Calculated properties

crystal & system & functional & remark & result \\
\hline
clean Ru(0001) & reaction Hf(MeCp)2Me(OMe) → Hf(MeCp)2(OMe)* + Me* (Hf(MeCp)2Me(OMe) = methoxo(methyl)bis(methylcyclopentadienyl)hafnium) at a full inhibitor layer of butanal (bound by butanal → C4H7O* + ½ H2; 3.8 per nm²), A = 1.57 nm² per cell & rev-vdW-DF2//r2SCAN+rVV10 & not checked against measurements; a product has no bond to the surface, and might desorb & E(adsorbed products) − E(separated reactants) 0.18 eV \\
Mo(110) with a terrace Cl coverage of 3.6 nm⁻² & etch step *MoOCl + *Cl → MoOCl2(g) (the Mo is an adatom, and takes Cl from the terrace), surface area of 1.12 nm² per cell & RPBE//r2SCAN+rVV10 & not checked against measurements & reaction energy to the adsorbed product in its most stable configuration found 0.33 eV \\
methyl-terminated amorphous SiO$_{2}$ with residual OH (2.8 Si-CH$_{3}$ and 1.4 OH per nm²), a model of SiOCH & reaction O-H* + AlEt3 → O-AlEt2* + C2H6 (AlEt3 = triethylaluminium), A = 1.45 nm² per cell & rev-vdW-DF2//r2SCAN+rVV10 & not checked against measurements; one patch of a glass that a learned potential made; the slab may have a lower form & E(adsorbed products) − E(separated reactants) -2.44 eV; reaction energy from the separated reactants to the separated products -2.04 eV; reaction energy from the separated reactants to the separated products, with the surface annealed -2.25 eV; desorption energy E$_{des}$ of the gas-phase product 0.40 eV \\